At the PET-OMat-S (machine-learned potential) level, HfZrSnC (P-3m1) shows a bulk modulus K of 132 GPa.
At the EAM (force field) level, Pt8AgAu (P2/m) shows a V/N of 15.3 Å3/atom.
At the MACE-MPA-0 (machine-learned potential) level, wolframite-type NiMoO4 (+1% (010) biaxial strain) (remark: not the ground state) shows a V/N of 11.2 Å3/atom.
At the r2SCAN meta-GGA level, MgCdZn2S4 (P-42m) (+2% (001) biaxial strain) (remark: without LO-TO splitting) shows an ω_max(Γ) of 345 cm⁻¹.
At the r2SCAN meta-GGA level, Ca2FeO3 (Immm) (remark: doubtful) shows a V/N of 12.8 Å3/atom.
At the DFT (PBEsol) level, Ba2TaNbO7 (Cm) shows a direction-averaged optical dielectric constant of 3.281 and a directionally averaged long-wavelength refractive index of 1.811.
According to GFN1-xTB (tight binding), SiN2 (Pa-3) (+1.2% biaxial strain in the (001) plane) has a V/N of 7.9 Å3/atom.
According to DFT (PBEsol), Sr4SbAs (Cmcm) has a V/N of 33.9 Å3/atom.
At the r2SCAN+D3(BJ) level, Ir2Bi2SeS (P21) shows an E_f of -0.37 eV/atom.
At the DFT (PBEsol) level, Li3MoO3F3 (R3) (under 4.5 GPa pressure) shows a minimum optical phonon frequency ω_min at the Γ point (imaginary modes negative) of 172.4 cm⁻¹, a direction-averaged optical dielectric constant of 3.105, a directionally averaged long-wavelength refractive index of 1.762 and a Δn (ne − no) of -0.146.
According to OFR2, MgY2Cu (P4/mmm) has a density of states within about 0.2 eV of the Fermi energy of 0.860 states/eV per atom and an average Fermi velocity of 3.328 10⁵ m/s.
According to WC, RbLaF4 (P4/mmm) (remark: doubtful) has a mh* (harmonic average over directions) of 2.790 m₀.
At the DFT (PBEsol) level, Al3P2Sb (P3m1) (-0.8% uniaxial strain along [11-20]) shows a strain energy per atom of 0.500 meV per atom and a longitudinal stress in uniaxial tension (+) or compression (−) of -0.839 GPa.
At the r2SCAN meta-GGA level, MgZrO3 (R32) (remark: doubtful: two programs disagree under PBEsol) shows a lattice constant c of 15.34 angstrom.
According to r2SCAN meta-GGA, BaGa2Se4 (Cccm) has a largest normal-mode wavenumber at the simulation cell's Brillouin-zone center of 288.5 cm⁻¹.
According to PET-OMat-S (machine-learned potential), NiSiGe (Pmn21) has a V/N of 14.7 Å3/atom.
According to DFT (PBEsol), SnGe2SiO8 (Cmmm) has a bulk modulus K of 229 GPa.
At the r2SCAN+D3(BJ) level, AlBAs2 (P-4m2) shows a calculated Eg of 0.81 eV.
According to r2SCAN meta-GGA, Ta4Au (Fmmm) (-3% (010) biaxial strain) has a V/N of 17.3 Å3/atom.
According to AM05, Ti3C2Ge (P63/mmc) (+0.8% biaxial strain in the (0001) plane) has a density of states within about 0.4 eV of the Fermi energy of 0.321 states/eV per atom.
At the r2SCAN+D4 level, CsCu2BiCl6 (R-3) shows an E_f of -1.17 eV/atom.
At the HISS level, InB3As2SbP (Pm) shows a calculated Eg of 0.00 eV.
According to HLE17, Ca2MgBiAs (Cmc21) has an average electron effective mass of 0.42 m₀.
According to HSE06 hybrid DFT, Sc2SiSe (R-3m) has a V/N of 20.6 Å3/atom.
According to HSE06 hybrid DFT, W7Ru (C2/m) has a V/N of 15.5 Å3/atom.
According to DFT-LDA, RbRhF6 (R-3m) has a magnetic moment per atom of 0.25 μB per atom.
According to r2SCAN meta-GGA, InAl2AsBi2 (P3m1) (with the lattice vectors of InAl2AsSb2) has a density of states within about 0.2 eV of the Fermi energy of 0.049 states/eV per atom.
According to WC, Cs2Na2Mg4SbAs3 (I4mm) has a calculated smallest valence-to-conduction band gap at the same k-point of 1.008 eV.
According to DFT (PBEsol), AlNbO4 (F-43m) has a V/N of 23.6 Å3/atom.
At the PET-OMAD-S (machine-learned potential) level, TiSi2-type TiGe2 ([001] axis strained uniaxially by -0.5%) (remark: without LO-TO splitting) shows an ω_max(Γ) of 317 cm⁻¹.
According to DFT (PBEsol), TaNiIr2 (I-4m2) has a second-order elastic constant C13 of 226.5 GPa, a second-order elastic constant C33 of 474.7 GPa, a second-order elastic constant C44 of 158.8 GPa, a VRH Poisson's ratio of 0.310, an aggregate compressional wave velocity VP of 5.117 km s⁻¹ and a transverse wave speed cT in a polycrystalline solid of 2.687 km s⁻¹.
According to rigid-ion Morse (force field), 2H-CuAlO2 (P63/mmc) (-1.5% uniaxial strain along [1-100]) has a strain energy per atom of 1.786 meV per atom and a longitudinal stress in uniaxial tension (+) or compression (−) of -3.946 GPa.